Within r2SCAN ΔSCF on HSE06 geometries, an O atom (bonded to 3 Hf at 2.15 to 2.60 Å and 1 In at 2.18 Å; 2.3 Å from the defect's centre; 0.4 Å into the amorphous HfO2 from the interface) at an O vacancy (charge +2; at the interface) in a stack of a-HfO2 on a-In2O3 (remark: atoms' shifts narrowly missed their lab check; one small model of the interface; includes a wider rearrangement of the stack; includes this model's interface dipole) is found to have a core-level O 1s binding-energy shift (relative to the mean line inside the amorphous In2O3 without the defect) of 0.37 eV.
An O atom (neighbours Ga at 1.83 Å (which has 4 O), Zn at 1.94 Å (4 O), Zn at 1.99 Å (4 O)) in amorphous Ga-Zn mixed oxide with a molar Ga-to-Zn ratio of 1:1 (defect-free, quenched sample 7) was studied in LAK ΔSCF on r2SCAN geometries (remark: not checked against measurements; a learned potential made the glass), where its core-level O 1s binding-energy shift (relative to its element's mean in the defect-free film) equals -0.33 eV.
Within HSE06 ΔSCF on r2SCAN geometries, an O atom (neighbours Ga at 1.82 Å (which has 4 O), Ga at 1.91 Å (4 O), Ga at 1.92 Å (4 O); 1.72 Å from the defect) at an O vacancy (charge +2; the missing O was bonded to 2 Ga and 1 Zn; nearest metals Ga at 1.8 Å, Zn at 2.3 Å, Ga at 2.4 Å, Ga at 3.1 Å and Ga at 3.1 Å) in amorphous Ga-Zn oxide (Ga:Zn = 2:1) (remark: not checked against measurements; a learned potential made the glass; without the cell's charged background, about 0.2 eV higher per unit of positive charge) is found to have a core-level O 1s binding-energy shift (relative to its element's mean in the defect-free film) of 0.98 eV.
Within HSE06 ΔSCF on r2SCAN geometries, interstitial Co in alpha-Al2O3 [R-3c] (charge -1, atom: O with 3 Al at 1.84 to 1.90 Å and 1 Co at 1.85 Å, 1.9 Å from the defect) (remark: such values missed their lab check) is found to have a core-level O 1s binding-energy shift (relative to the perfect crystal) of -1.15 eV.
Within r2SCAN ΔSCF on HSE06 geometries, an O atom (bonded to 1 Si at 1.66 Å, 1 Ga at 1.89 Å and 1 Zn at 1.99 Å; bonded to the added Si; 4.6 Å into the amorphous InGaZnO4 from the interface) at Si on Ga's site with added H (charge +2; 2.6 Å into the amorphous InGaZnO4 from the interface) in a stack of a-HfO2 on a-InGaZnO4 (remark: atoms' shifts narrowly missed their lab check; one small model of the interface; includes a wider rearrangement of the stack) is found to have a core-level O 1s binding-energy shift (relative to the same atom without the defect) of 1.80 eV.
Within r2SCAN ΔSCF on r2SCAN+rVV10 geometries, an O atom (in C5H6F3O2; bonded to C, and to Si of the surface; accepting an H bond from O) of reacted trifluoroacetylacetone (enol) (turned into C5H6F3O2 (with H from the slab, on Si)) on Si(100)-(2×1) with the dangling bond of every dimer atom saturated by one H (coverage 0.85 per nm²) (remark: not checked against measurements; other products may be lower) is found to have a core-level O 1s binding-energy shift (relative to O bonded to C in gaseous Htfac) of -1.18 eV, an initial-state part of the O 1s shift (relative to O bonded to C in gaseous Htfac) of 0.42 eV and a final-state (screening) part of the O 1s shift (relative to O bonded to C in gaseous Htfac) of -1.60 eV.
Within LAK ΔSCF on r2SCAN geometries, an O atom (neighbours Zn at 1.92 Å (which has 4 O), Zn at 2.04 Å (4 O), Ga at 2.08 Å (4 O), In at 2.12 Å (5 O); 2.49 Å from the defect) at an O vacancy (charge 0; the missing O was bonded to 2 Ga and 2 Zn; nearest metals Ga at 1.5 Å, Ga at 1.6 Å, Zn at 2.5 Å, Zn at 2.8 Å and Zn at 3.3 Å) in amorphous In-Ga-Zn oxide (In:Ga:Zn = 1:1:4) (remark: not checked against measurements; a learned potential made the glass; includes a lasting rearrangement of the glass) is found to have a core-level O 1s binding-energy shift (relative to its element's mean in the defect-free film) of -0.06 eV.
An O atom (bonded to 2 Si at 1.60 to 1.62 Å with an angle of 125°; 4.2 Å from the defect's centre; 2.8 Å into the amorphous SiO2 from the interface) at an O vacancy (charge 0; 2.9 Å into the amorphous SiO2 from the interface) in a stack of a-Al2O3 on a-SiO2 was studied in PBEsol ΔSCF on HSE06 geometries (remark: atoms' shifts narrowly missed their lab check; one small model of the interface), where its core-level O 1s binding-energy shift (relative to the same atom without the defect) equals 0.02 eV, its initial-state part of the O 1s shift (relative to the same atom without the defect) equals 0.01 eV and its final-state (screening) part of the O 1s shift (relative to the same atom without the defect) equals 0.01 eV.
Within PBEsol ΔSCF on r2SCAN geometries, the complex formed by phosphorus replacing silicon and hydrogen in an interstitial position in zircon (ZrSiO4) (charge -2, atom: O with 2 Zr at 1.93 to 2.04 Å, 2.1 Å from the defect) (remark: such values missed their lab check) is found to have a core-level O 1s binding-energy shift (relative to the perfect crystal) of -2.52 eV.
An O atom (neighbours Zn at 1.96 Å (which has 3 O), Ga at 2.03 Å (3 O), In at 2.13 Å (5 O), Zn at 2.19 Å (4 O); 2.96 Å from the defect) at an O vacancy (charge 0; the missing O was bonded to 2 In, 1 Ga and 1 Zn; nearest metals Ga at 1.6 Å, In at 1.9 Å, Zn at 2.3 Å, In at 2.7 Å and Ga at 3.0 Å) in amorphous In-Ga-Zn oxide (In:Ga:Zn = 1:1:2) was studied in r2SCAN ΔSCF (remark: not checked against measurements; a learned potential made the glass; includes a lasting rearrangement of the glass), where its core-level O 1s binding-energy shift (relative to its element's mean in the defect-free film) equals 0.09 eV.
Within HSE06 ΔSCF, an O atom (bonded to 2 Si at 1.61 Å with an angle of 149°; 4.4 Å from the defect's centre; 3.8 Å into the amorphous SiO2 from the interface) at a Si dangling bond (backed by two N and one O) with added O (charge -1; 0.1 Å into the amorphous Si3N4 from the interface) in a stack of layer of SiO2 on top of Si3N4 (remark: atoms' shifts narrowly missed their lab check; one small model of the interface; a lower structure may be missing) is found to have a core-level O 1s binding-energy shift (relative to the mean line inside the amorphous SiO2 without the defect) of -0.51 eV.
Within PBEsol ΔSCF on r2SCAN+rVV10 geometries, an O atom (bonded to C, and to 2 La of the surface) of intact adsorbed HCOOH on bare hexagonal La2O3(0001) (coverage 0.83 per nm²) (remark: not checked against measurements; at best metastable, as a reacted form is lower; a bond of the surface opens; a little less sure, as it converged slowly) is found to have a core-level O 1s binding-energy shift (relative to O bonded to C in gaseous HCOOH) of -3.68 eV.
An O atom (bonded to 2 Ge at 1.74 to 1.77 Å with an angle of 128°; 3.2 Å from the defect's centre; 0.6 Å into the amorphous GeO2 from the interface) at a Ge dangling bond (backed by three Ge) with added F (charge 0; 0.7 Å into the Ge from the interface) in a stack of crystalline Ge(001) with a nitrided GeO2 overlayer was studied in HSE06 ΔSCF (remark: atoms' shifts narrowly missed their lab check; one small model of the interface), where its core-level O 1s binding-energy shift (relative to the mean line inside the amorphous GeO2 without the defect) equals -0.98 eV.
An O atom (bonded to 2 Si at 1.64 to 1.65 Å with an angle of 139°; 2.1 Å from the defect's centre; 1.1 Å into the amorphous SiO2 from the interface) at a Si vacancy (charge -2; 0.7 Å into the 4H-SiC from the interface) in a stack of SiO2 on (11-20) 4H-SiC was studied in r2SCAN ΔSCF on HSE06 geometries (remark: atoms' shifts narrowly missed their lab check; one small model of the interface; atoms move off their sites; not converged with the cell's size), where its core-level O 1s binding-energy shift (relative to the same atom without the defect) equals -0.94 eV.
Within LAK ΔSCF on r2SCAN geometries, an O atom (neighbours In at 2.08 Å (which has 5 O), In at 2.10 Å (4 O), In at 2.27 Å (4 O), In at 2.30 Å (5 O); 2.69 Å from the defect) at an O vacancy (charge 0; the missing O was bonded to 3 In and 1 Zn; nearest metals Zn at 1.5 Å, In at 2.1 Å, In at 2.1 Å, In at 2.6 Å and In at 3.5 Å) in amorphous In-Ga-Zn oxide (In:Ga:Zn = 2:1:1) (remark: not checked against measurements; a learned potential made the glass; it may ionize in a larger cell) is found to have a core-level O 1s binding-energy shift (relative to its element's mean in the defect-free film) of 0.32 eV.
Within LAK ΔSCF on r2SCAN geometries, an O atom (neighbours In at 2.13 Å (which has 6 O), In at 2.16 Å (6 O), In at 2.28 Å (6 O), In at 2.30 Å (6 O)) in non-crystalline In–Ga–Zn oxide with [In]:[Ga]:[Zn] = 10:1:1 (defect-free, quenched sample 6) (remark: not checked against measurements; a learned potential made the glass) is found to have a core-level O 1s binding-energy shift (relative to its element's mean in the defect-free film) of -0.32 eV.
An O atom (bonded to 4 Hf at 2.11 to 2.32 Å; 2.5 Å from the defect's centre; 2.5 Å into the monoclinic HfO2 from the interface) at an O vacancy (charge 0; 3.5 Å into the monoclinic HfO2 from the interface) in a stack of m-phase HfO2(001) on an amorphous SiO2 layer was studied in HSE06 ΔSCF (remark: atoms' shifts narrowly missed their lab check; one small model of the interface), where its core-level O 1s binding-energy shift (relative to the same atom without the defect) equals 0.12 eV.
Within r2SCAN ΔSCF, an O atom (neighbours Ga at 1.87 Å (which has 4 O), Ga at 1.89 Å (5 O), Ga at 2.14 Å (6 O)) in non-crystalline In–Ga–Zn oxide with [In]:[Ga]:[Zn] = 1:4:1 (defect-free, quenched sample 6) (remark: not checked against measurements; a learned potential made the glass) is found to have a core-level O 1s binding-energy shift (relative to its element's mean in the defect-free film) of -0.46 eV.
An O atom (bonded to 1 C at 1.30 Å and 1 In at 2.22 Å with an angle of 110°; bonded to the added C; 1.4 Å into the amorphous In3GaZn2O8 from the interface) at C on O's site with added H (charge +7; 0.6 Å into the amorphous In3GaZn2O8 from the interface) in a stack of amorphous Al2O3 on amorphous In3GaZn2O8 was studied in PBEsol ΔSCF on HSE06 geometries (remark: atoms' shifts narrowly missed their lab check; one small model of the interface; includes a wider rearrangement of the stack; an unsure alignment; atoms move off their sites), where its core-level O 1s binding-energy shift (relative to the mean line inside the amorphous In3GaZn2O8 without the defect) equals 2.32 eV, its initial-state part of the O 1s shift (relative to the mean line inside the amorphous In3GaZn2O8 without the defect) equals 1.21 eV and its final-state (screening) part of the O 1s shift (relative to the mean line inside the amorphous In3GaZn2O8 without the defect) equals 1.11 eV.
An O atom (bonded to 2 Si at 1.64 to 1.74 Å with an angle of 148°; 1.7 Å from the defect's centre; 0.2 Å into the amorphous HfO2 from the interface) at a Si dangling bond (backed by two Si and one O) (charge -1; 0.1 Å into the Si from the interface) in a stack of HfO2 on Si(001) was studied in HSE06 ΔSCF (remark: atoms' shifts narrowly missed their lab check; one small model of the interface), where its core-level O 1s binding-energy shift (relative to the mean line inside the amorphous HfO2 without the defect) equals 0.08 eV.
Within PBEsol ΔSCF on r2SCAN+rVV10 geometries, an O atom (bonded to C and Ti, and to Ir of the surface; one of 3 alike) of intact adsorbed Ti(OMe)4 on Ir(111), with a quarter layer of O in fcc hollows (2×2) (coverage 0.98 per nm²) (remark: not checked against measurements; a bond of the surface opens) is found to have a core-level O 1s binding-energy shift (relative to O bonded to C and Ti in gaseous Ti(OMe)4, after adding the adsorbate-free surface's work function) of -0.27 eV.
Within r2SCAN ΔSCF, an O atom (bonded to 4 Hf at 2.09 to 2.49 Å; 3.9 Å from the defect's centre; 4.2 Å into the amorphous HfO2 from the electrode's outer plane) at interstitial O (1.2 Å outside the electrode's outer plane) in a stack of Ti3AlC(001)/amorphous HfO2/Ti3AlC(001) (remark: atoms' shifts narrowly missed their lab check; one small model of the interface; includes a wider rearrangement of the stack; the stack's own moments are left out; the shift's zero is unsure by a few tenths of an eV) is found to have a core-level O 1s binding-energy shift (relative to the mean line 3 to 5.5 Å from the metal in the amorphous HfO2 without the defect) of 0.15 eV.
A random atom in non-crystalline In–Ga–Zn oxide with [In]:[Ga]:[Zn] = 1:3:6 (defect-free) was studied in LAK ΔSCF on r2SCAN geometries (remark: not checked against measurements; a learned potential made the glass), where its core-level O 1s binding-energy shift (relative to its element's mean in the defect-free film, mean over the 9 sites where it's bonded to 1 Ga and 2 Zn) equals -0.16 eV, its core-level O 1s binding-energy shift (relative to its element's mean in the defect-free film, mean over the 9 sites where it's bonded to 1 Ga and 3 Zn) equals 0.00 eV, its core-level O 1s binding-energy shift (relative to its element's mean in the defect-free film, mean over the 3 sites where it's bonded to 1 In and 2 Ga) equals 0.29 eV, its core-level O 1s binding-energy shift (relative to its element's mean in the defect-free film, mean over the 6 sites where it's bonded to 1 In, 1 Ga and 1 Zn) equals -0.10 eV, its core-level O 1s binding-energy shift (relative to its element's mean in the defect-free film, mean over the 7 sites where it's bonded to 1 In, 1 Ga and 2 Zn) equals -0.05 eV and its core-level O 1s binding-energy shift (relative to its element's mean in the defect-free film, mean over the 3 sites where it's bonded to 1 In and 2 Zn) equals -0.75 eV.
Within HSE06 ΔSCF on r2SCAN+rVV10 geometries, an O atom (in a molecule with no bond to the surface; bonded to C; accepting an H bond from O) of intact adsorbed EtCOOH on α-cristobalite SiO2 (101) with a trimethylsiloxy grafting density of 2.4 nm⁻² and a surface OH density of 2.4 nm⁻² (coverage 0.61 per nm²) (remark: not checked against measurements; one of several forms of this termination; at best metastable, as a reacted form is lower) is found to have a core-level O 1s binding-energy shift (relative to O bonded to C in gaseous EtCOOH) of -1.07 eV.
Within LAK ΔSCF on r2SCAN geometries, an O atom (neighbours Zn at 1.97 Å (which has 4 O), In at 2.09 Å (4 O), In at 2.16 Å (6 O), Zn at 2.23 Å (4 O); 2.84 Å from the defect) at an O vacancy (charge 0; the missing O was bonded to 3 In; nearest metals In at 2.0 Å, In at 2.3 Å, In at 2.6 Å, Zn at 3.2 Å and Zn at 3.3 Å) in amorphous In-Zn mixed oxide with a molar In-to-Zn ratio of 1:1 (remark: not checked against measurements; a learned potential made the glass; it may ionize in a larger cell) is found to have a core-level O 1s binding-energy shift (relative to its element's mean in the defect-free film) of 0.06 eV.
An O atom (bonded to 1 W at 1.94 Å and 2 Zr at 2.13 to 2.18 Å; 3.2 Å from the defect's centre; 2.0 Å into the orthorhombic Hf0.5Zr0.5O2 from the electrode's outer plane that the polarization points towards) at interstitial N (in the electrode's outer plane that the polarization points towards) in a stack of W(001)/Hf0.5Zr0.5O2 (orthorhombic)/W(001) + 6.0 O/nm² was studied in PBEsol ΔSCF on r2SCAN geometries (remark: atoms' shifts narrowly missed their lab check; one small model of the interface; the stack has a lower, rebuilt form; atoms move off their sites), where its core-level O 1s binding-energy shift (relative to the same atom without the defect) equals 0.20 eV, its initial-state part of the O 1s shift (relative to the same atom without the defect) equals 0.21 eV and its final-state (screening) part of the O 1s shift (relative to the same atom without the defect) equals -0.01 eV.
The complex formed by gallium replacing hafnium and lanthanum replacing zirconium in ordered Hf0.5Zr0.5O2 [Pc, #7] (polar orthorhombic phase, Hf and Zr in alternate (001) planes, charge -2, atom: O with 1 Hf at 2.03 Å and 2 Zr at 2.11 to 2.12 Å, 2.7 Å from the defect) was studied in PBEsol ΔSCF on r2SCAN geometries (remark: such values missed their lab check), where its core-level O 1s binding-energy shift (relative to the same site in the perfect crystal) equals -0.81 eV and its core-level O 1s binding-energy shift (relative to the mean over O's sites in the perfect crystal) equals -0.59 eV.
Within LAK ΔSCF on r2SCAN geometries, an O atom (neighbours Ga at 1.84 Å (which has 4 O), Zn at 1.98 Å (4 O), Zn at 2.06 Å (4 O), Zn at 2.09 Å (4 O); 3.83 Å from the defect) at interstitial H (charge -1; as H on metal; nearest metals Zn at 1.6 Å, Zn at 1.7 Å, Ga at 3.3 Å, Zn at 3.4 Å and Zn at 3.5 Å) in amorphous Ga-Zn mixed oxide with a molar Ga-to-Zn ratio of 1:5 (remark: not checked against measurements; a learned potential made the glass; usually not the lowest form at this charge; includes a lasting rearrangement of the glass; without the cell's charged background, about 0.2 eV higher per unit of positive charge) is found to have a core-level O 1s binding-energy shift (relative to its element's mean in the defect-free film) of 0.44 eV.
Within HSE06 ΔSCF on r2SCAN geometries, an O atom (of a hydroxyl; neighbours In at 2.21 Å (which has 5 O), In at 2.30 Å (5 O), In at 2.37 Å (6 O); H at 0.988 Å; 0.99 Å from the defect) at interstitial H (charge -1; as a hydroxyl; nearest metals In at 2.3 Å, In at 2.6 Å, In at 2.7 Å, In at 2.9 Å and In at 3.0 Å) in amorphous In2O3 (a-In2O3) (remark: a learned potential made the glass; metals trap two of the electrons, and in HSE06 such forms are almost never as stable as charge +1; includes a lasting rearrangement of the glass; without the cell's charged background, about 0.2 eV higher per unit of positive charge) is found to have a core-level O 1s binding-energy shift (relative to its element's mean in the defect-free film) of 1.25 eV.
Within r2SCAN ΔSCF, an O atom (of a hydroxyl; neighbours Ga at 1.87 Å (which has 4 O), Zn at 2.01 Å (4 O), Zn at 2.19 Å (5 O); H at 1.027 Å; 1.03 Å from the defect) at interstitial H (charge -1; as a hydroxyl; nearest metals Ga at 2.4 Å, Zn at 2.5 Å, Zn at 2.5 Å, Ga at 2.6 Å and Ga at 2.7 Å) in amorphous Ga-Zn mixed oxide with a molar Ga-to-Zn ratio of 5:1 (remark: a learned potential made the glass; metals trap two of the electrons; includes a lasting rearrangement of the glass; without the cell's charged background, about 0.2 eV higher per unit of positive charge) is found to have a core-level O 1s binding-energy shift (relative to its element's mean in the defect-free film) of 1.02 eV.
An O atom (bonded to 1 B at 1.35 Å and 1 Si at 1.60 Å with an angle of 151°; bonded to the added B; 4.2 Å into the amorphous SiO2 from the interface) at a Si dangling bond (backed by three O) with B in place of the Si (charge 0; 4.1 Å into the amorphous SiO2 from the interface) in a stack of SiO2-capped Si0.75Ge0.25(110) pseudomorphically strained to silicon was studied in r2SCAN ΔSCF on HSE06 geometries (remark: atoms' shifts narrowly missed their lab check; one small model of the interface), where its core-level O 1s binding-energy shift (relative to the mean line inside the amorphous SiO2 without the defect) equals 0.02 eV.
Within PBEsol ΔSCF on r2SCAN+rVV10 geometries, an O atom (bonded to C; accepting an H bond from O) of intact adsorbed CoCp(CO)2 on (-111)-oriented monoclinic ZrO2 after surface hydroxylation (4.5 × 10¹⁴ OH/cm² in bridging sites) (coverage 0.75 per nm²) (remark: not checked against measurements) is found to have a core-level O 1s binding-energy shift (relative to O bonded to C in gaseous CoCp(CO)2) of -0.47 eV.